Simulation summary

ordered ZnS$_{0.5}$Te$_{0.5}$ [P3m1] by PBE0 => computed band gap 1.75 eV [experiment: ZnS0.5Te0.5 (alloy): band gap 2.36 eV]